Simulation summary

Calculations on Sc₂Te₂S in C2/c with LAK (remark: doubtful: it includes the strain energy of another functional's geometry) yield a ΔEf of -1.48 eV/atom.
Calculations on Cu₃Ag₂ in R-3m with PBEsol yield a ΔEf of 0.20 eV/atom.
Calculations on GaIn₅P₄As₂ in P1 with HSE06 yield a ΔEf of -0.36 eV/atom.
With PBEsol, we obtain for Al₅Ga₂As₅P₂ in R3m a ΔEf of -0.42 eV/atom.
With HSE06, we obtain for NbTiSi₂ in C2/m (remark: doubtful: it includes the strain energy of another functional's geometry) a ΔEf of -0.49 eV/atom.
With HSE06, we obtain for YAgCuSi2 in I-4m2 a ΔEf of -0.50 eV/atom.
With optPBE-vdW, we obtain for TaNbRh4Al6 in I4/mmm a ΔEf of -0.79 eV/atom.
With PET-OMat-S (machine-learned potential), we obtain for Rh₂VMg in P4/mmm a ΔEf of -0.46 eV/atom.
With AM05, we obtain for Al₆NbTi in C2/m a ΔEf of -0.42 eV/atom.
Calculations on In4S2Te3Se in P1 with LDA (remark: doubtful: it includes the strain energy of another functional's geometry) yield a ΔEf of -0.36 eV/atom.
With PBEsol, we obtain for Sn₂PdCu₅ in I4/mmm a ΔEf of -0.09 eV/atom.
With PBEsol, we obtain for AlAuTi in P6₃/mmc a ΔEf of -0.55 eV/atom.
With MS1, we obtain for InBiNa₂Se₄ in P2/m a ΔEf of -0.78 eV/atom.
With HSE06, we obtain for Cd₈S₃Se₅ in R3m a ΔEf of -0.77 eV/atom.
Calculations on half-Heusler CoNbSb in F-43m with LDA yield a ΔEf of -0.27 eV/atom.
With PET-OMAD-S (machine-learned potential), we obtain for AlGa₆P₃Sb₄ in R3m a ΔEf of -0.17 eV/atom.